Relaxed structures from a DFT study of these cases:
- the Cu-C pair (Cu on Mo's site and interstitial C) in Mo (Im-3m); 108-site supercell
- Cu on Mo's site in Mo (Im-3m); 108-site supercell
- interstitial C in Mo (Im-3m); 108-site supercell

They can include metastable forms, forms that only their symmetry keeps from distorting, and reference structures, such as a clean host or a free molecule. Many lattices were held, and may come from another functional. Learned potentials proposed many of the starting structures, and made any amorphous part.

A supercell with Cu in place of Mo and interstitial C (1 C, 1 Cu and 107 Mo atoms), relaxed in r2SCAN:
109
Lattice="0 -9.4647 -9.4647 9.4647 -9.4647 0 -9.4647 -9.4647 0" pbc="T T T"
Mo -3.154 -18.914 -9.463
Mo -0.001 -18.914 -9.463
Mo -3.092 -25.217 -9.402
Mo -0.063 -25.217 -9.402
C -1.577 -25.133 -7.887
Mo 1.56 -23.627 -7.887
Cu -1.577 -23.247 -7.887
Mo -4.738 -20.493 -7.887
Mo -1.577 -20.52 -7.887
Mo 1.583 -20.493 -7.887
Mo 4.73 -20.523 -7.887
Mo 7.887 -17.69 -7.887
Mo -7.894 -17.365 -7.887
Mo -1.577 -17.358 -7.887
Mo 4.739 -17.365 -7.887
Mo -4.738 -17.347 -7.887
Mo 1.583 -17.347 -7.887
Mo -4.747 -14.206 -7.887
Mo -1.577 -14.224 -7.887
Mo 1.592 -14.206 -7.887
Mo 4.749 -14.162 -7.887
Mo -1.577 -11.125 -7.887
Mo 1.58 -11.059 -7.887
Mo -0.063 -25.217 -6.372
Mo 6.372 -15.753 -6.372
Mo 0.044 -22.037 -6.266
Mo -6.305 -18.924 -6.31
Mo -3.154 -18.914 -6.311
Mo -0.001 -18.914 -6.311
Mo 3.15 -18.924 -6.31
Mo -6.333 -15.771 -6.311
Mo -3.163 -15.775 -6.302
Mo 0.008 -15.775 -6.302
Mo 3.179 -15.771 -6.311
Mo -6.302 -12.617 -6.307
Mo -3.156 -12.638 -6.309
Mo 0.001 -12.638 -6.309
Mo 3.147 -12.617 -6.307
Mo 6.266 -12.572 -6.266
Mo -3.183 -9.502 -6.282
Mo 0.028 -9.502 -6.282
Mo -1.577 -20.493 -4.727
Mo 1.581 -20.492 -4.729
Mo -4.737 -17.348 -4.728
Mo -1.577 -17.347 -4.727
Mo 1.582 -17.348 -4.728
Mo 4.734 -17.341 -4.734
Mo -7.887 -14.185 -4.732
Mo -4.735 -14.202 -4.729
Mo -1.577 -14.206 -4.718
Mo 1.58 -14.202 -4.729
Mo 4.732 -14.185 -4.732
Mo 7.887 -14.162 -4.749
Mo -1.577 -11.059 -4.73
Mo -4.742 -11.044 -4.722
Mo 1.587 -11.044 -4.722
Mo 4.729 -11.027 -4.729
Mo -1.577 -7.9 -4.739
Mo 1.576 -7.877 -4.734
Mo -3.154 -18.924 -3.16
Mo -0.001 -18.924 -3.16
Mo 3.155 -18.919 -3.155
Mo -6.31 -15.762 -3.155
Mo 3.155 -15.762 -3.155
Mo 6.311 -15.771 -3.179
Mo -6.31 -12.614 -3.155
Mo -3.157 -12.617 -3.163
Mo 0.003 -12.617 -3.163
Mo 3.155 -12.614 -3.155
Mo -3.154 -9.459 -3.15
Mo -0.001 -9.459 -3.15
Mo 3.155 -9.454 -3.155
Mo -0.001 -6.306 -3.179
Mo -3.154 -15.771 -3.131
Mo -0.001 -15.771 -3.131
Mo 6.307 -12.617 -3.147
Mo 0.003 -3.153 -3.147
Mo -1.577 -17.365 -1.57
Mo 1.576 -17.341 -1.576
Mo -4.733 -14.185 -1.578
Mo -1.577 -14.162 -1.56
Mo 1.578 -14.185 -1.578
Mo 4.729 -14.202 -1.58
Mo 7.887 -11.059 -1.58
Mo -7.877 -11.044 -1.587
Mo -4.736 -11.027 -1.581
Mo -1.577 -11.028 -1.583
Mo 1.581 -11.027 -1.581
Mo 4.722 -11.044 -1.587
Mo -4.737 -7.884 -1.582
Mo -1.577 -7.883 -1.583
Mo 1.582 -7.884 -1.582
Mo 4.734 -7.877 -1.576
Mo -1.577 -4.741 -1.592
Mo 1.58 -4.737 -1.58
Mo 3.131 -15.771 0.001
Mo -3.199 -12.572 -0.044
Mo 0.044 -12.572 -0.044
Mo 3.163 -12.617 -0.003
Mo -9.437 -9.502 -0.028
Mo -6.305 -9.459 0.001
Mo 3.15 -9.459 0.001
Mo 6.282 -9.502 -0.028
Mo -3.163 -6.31 -0.008
Mo 0.008 -6.31 -0.008
Mo 3.179 -6.306 0.001
Mo -3.156 -3.173 -0.001
Mo 0.001 -3.173 -0.001
Mo 3.147 -3.153 -0.003

A supercell with Cu in place of Mo and interstitial C (1 C, 1 Cu and 107 Mo atoms), relaxed in r2SCAN:
109
Lattice="0 -9.4647 -9.4647 9.4647 -9.4647 0 -9.4647 -9.4647 0" pbc="T T T"
Mo 3.147 -22.082 -9.457
Mo -6.314 -18.933 -9.455
Mo -3.156 -18.937 -9.455
Mo 0.002 -18.937 -9.457
Mo 3.152 -18.932 -9.462
Mo -6.317 -15.775 -9.455
Mo 0.01 -15.776 -9.454
Mo -3.156 -12.609 -9.454
Mo 0.003 -12.616 -9.46
Mo -3.155 -15.774 -9.437
Cu -1.622 -23.707 -7.887
Mo 1.52 -23.669 -7.887
Mo -1.585 -20.564 -7.887
Mo -4.73 -20.526 -7.887
Mo 1.575 -20.509 -7.887
Mo 4.736 -20.484 -7.887
Mo -4.738 -17.358 -7.887
Mo -1.569 -17.37 -7.887
Mo -7.906 -17.349 -7.887
Mo 1.601 -17.349 -7.887
Mo 4.755 -17.329 -7.887
Mo 7.869 -17.264 -7.887
C 6.355 -15.729 -7.887
Mo -4.751 -14.188 -7.887
Mo -1.571 -14.191 -7.887
Mo 1.61 -14.195 -7.887
Mo 4.821 -14.216 -7.887
Mo -1.576 -11.009 -7.887
Mo 1.579 -11.04 -7.887
Mo -0.004 -22.089 -6.307
Mo 3.147 -22.082 -6.317
Mo -3.156 -18.937 -6.319
Mo 0.002 -18.937 -6.317
Mo 3.152 -18.932 -6.312
Mo -6.317 -15.775 -6.319
Mo -3.155 -15.774 -6.338
Mo 0.01 -15.776 -6.32
Mo 3.16 -15.773 -6.287
Mo -3.156 -12.609 -6.32
Mo 0.003 -12.616 -6.315
Mo 3.151 -12.618 -6.309
Mo 6.297 -12.608 -6.267
Mo -3.153 -9.46 -6.287
Mo 0.002 -9.468 -6.309
Mo 3.151 -9.469 -6.32
Mo 0.011 -6.323 -6.267
Mo 6.296 -15.789 -5.954
Mo -4.739 -17.359 -4.756
Mo -1.573 -17.356 -4.758
Mo -4.736 -14.192 -4.758
Mo -1.573 -14.193 -4.751
Mo -1.573 -20.503 -4.732
Mo 1.574 -20.51 -4.736
Mo 1.578 -17.359 -4.733
Mo 4.704 -17.381 -4.681
Mo -7.884 -14.193 -4.732
Mo 1.578 -14.193 -4.736
Mo 4.706 -14.166 -4.676
Mo 7.914 -14.17 -4.707
Mo -4.739 -11.042 -4.733
Mo -1.574 -11.042 -4.736
Mo 1.582 -11.037 -4.73
Mo 4.734 -11.04 -4.736
Mo -1.546 -7.913 -4.676
Mo 1.579 -7.886 -4.736
Mo -3.159 -15.779 -3.262
Mo -3.151 -18.937 -3.177
Mo 0.002 -18.94 -3.168
Mo -6.318 -15.771 -3.177
Mo 0.005 -15.776 -3.183
Mo -6.32 -12.617 -3.168
Mo -3.156 -12.614 -3.183
Mo 0.003 -12.617 -3.167
Mo 3.147 -9.473 -3.165
Mo 3.147 -15.771 -3.133
Mo 3.145 -12.617 -3.142
Mo 6.309 -12.614 -3.127
Mo -6.318 -9.473 -3.145
Mo -3.151 -9.472 -3.133
Mo 0.002 -9.475 -3.142
Mo 0.005 -6.311 -3.127
Mo 0.003 -3.152 -3.142
Mo -3.159 -6.314 -3.047
Mo -1.546 -17.378 -1.634
Mo 1.579 -17.351 -1.574
Mo -4.758 -14.166 -1.634
Mo -1.551 -14.17 -1.603
Mo 1.581 -14.193 -1.578
Mo 4.729 -14.192 -1.551
Mo -7.882 -11.037 -1.58
Mo -4.731 -11.04 -1.574
Mo -1.573 -11.039 -1.578
Mo 1.574 -11.046 -1.574
Mo 4.725 -11.042 -1.577
Mo 7.891 -11.042 -1.574
Mo -4.739 -7.894 -1.554
Mo -1.573 -7.891 -1.551
Mo 1.578 -7.894 -1.577
Mo 4.704 -7.916 -1.629
Mo -1.573 -4.728 -1.559
Mo 1.578 -4.729 -1.574
Mo -3.169 -15.789 -0.355
Mo 0.011 -15.788 -0.042
Mo -3.168 -12.608 -0.042
Mo -0.004 -12.624 -0.003
Mo 6.311 -9.46 -0.023
Mo 3.16 -6.308 -0.023
Mo 3.151 -3.153 -0.001
Mo 0.002 -0.004 -0.001

A supercell with Cu in place of Mo and interstitial C (1 C, 1 Cu and 107 Mo atoms), relaxed in r2SCAN:
109
Lattice="0 -9.4647 -9.4647 9.4647 -9.4647 0 -9.4647 -9.4647 0" pbc="T T T"
Mo 3.155 -22.085 -9.463
Mo -6.306 -18.932 -9.459
Mo 3.151 -18.932 -9.459
Mo -6.309 -15.772 -9.462
Mo 3.154 -15.772 -9.462
Mo -3.158 -12.623 -9.462
Mo 0.003 -12.623 -9.462
Mo 3.155 -12.621 -9.463
Mo -3.158 -18.935 -9.438
Mo 0.003 -18.935 -9.438
Mo -3.16 -15.771 -9.438
Mo 0.005 -15.771 -9.438
Mo 7.887 -17.323 -8.277
Cu -1.577 -23.66 -7.914
Mo 1.521 -23.66 -7.886
Mo -1.577 -20.567 -7.878
Mo -4.736 -20.512 -7.883
Mo 1.581 -20.512 -7.883
Mo 4.734 -20.506 -7.888
Mo -7.89 -17.351 -7.916
Mo -4.743 -17.353 -7.879
Mo -1.577 -17.364 -7.858
Mo 1.588 -17.353 -7.879
Mo 4.735 -17.351 -7.916
Mo -4.752 -14.193 -7.88
Mo -1.577 -14.188 -7.877
Mo 1.598 -14.193 -7.88
Mo 4.788 -14.196 -7.886
Mo -1.577 -11.039 -7.913
Mo 1.576 -11.041 -7.888
Mo 0.007 -22.096 -6.294
Mo 3.154 -22.084 -6.31
Mo -3.163 -18.938 -6.311
Mo 0.008 -18.938 -6.311
Mo 3.175 -18.925 -6.314
C 7.887 -17.337 -6.33
Mo -6.332 -15.775 -6.31
Mo -3.163 -15.767 -6.31
Mo 0.008 -15.767 -6.31
Mo 3.177 -15.775 -6.31
Mo 6.33 -15.83 -6.289
Mo -3.154 -12.599 -6.309
Mo -0.001 -12.599 -6.309
Mo 3.156 -12.619 -6.31
Mo 6.303 -12.632 -6.294
Mo 3.135 -9.461 -6.314
Mo -3.118 -9.429 -6.308
Mo -0.037 -9.429 -6.308
Mo -0.02 -6.365 -6.289
Mo -1.577 -17.351 -4.765
Mo -1.577 -20.514 -4.741
Mo 1.58 -20.511 -4.742
Mo -4.746 -17.354 -4.741
Mo 1.591 -17.354 -4.741
Mo 4.739 -17.345 -4.714
Mo -7.891 -14.193 -4.731
Mo -4.74 -14.19 -4.74
Mo -1.577 -14.189 -4.729
Mo 1.585 -14.19 -4.74
Mo 4.737 -14.193 -4.731
Mo 7.887 -14.192 -4.745
Mo -4.735 -11.035 -4.73
Mo -1.577 -11.04 -4.709
Mo 1.58 -11.035 -4.73
Mo 4.73 -11.046 -4.742
Mo 1.571 -7.88 -4.714
Mo -1.577 -7.88 -4.373
Mo -3.156 -18.935 -3.183
Mo 0.001 -18.935 -3.183
Mo -6.307 -15.767 -3.158
Mo -3.158 -15.77 -3.182
Mo 0.003 -15.77 -3.182
Mo 3.152 -15.767 -3.158
Mo -9.462 -12.618 -3.154
Mo -6.309 -12.622 -3.154
Mo -3.158 -12.624 -3.157
Mo 0.003 -12.624 -3.157
Mo 3.154 -12.622 -3.154
Mo 6.307 -12.618 -3.154
Mo -6.312 -9.467 -3.157
Mo 3.157 -9.467 -3.157
Mo -3.178 -9.494 -3.098
Mo 0.023 -9.494 -3.098
Mo -3.182 -6.281 -3.097
Mo 0.027 -6.281 -3.097
Mo -1.577 -17.351 -1.7
Mo 1.584 -17.351 -1.602
Mo -4.738 -14.19 -1.588
Mo -1.577 -14.19 -1.551
Mo 1.583 -14.19 -1.588
Mo 4.723 -14.189 -1.566
Mo -1.577 -11.052 -1.554
Mo -7.875 -11.046 -1.592
Mo -4.737 -11.05 -1.567
Mo 1.583 -11.05 -1.567
Mo 4.72 -11.046 -1.592
Mo 7.887 -11.049 -1.6
Mo -4.741 -7.891 -1.558
Mo 1.587 -7.891 -1.558
Mo 4.726 -7.887 -1.602
Mo -1.577 -4.726 -1.563
Mo 1.587 -4.724 -1.566
Mo -1.577 -7.889 -1.467
Mo -3.193 -15.755 -0.068
Mo 0.038 -15.755 -0.068
Mo -9.437 -9.493 -0.056
Mo 6.282 -9.493 -0.056
Mo -3.169 -12.61 -0.007
Mo 0.015 -12.61 -0.007
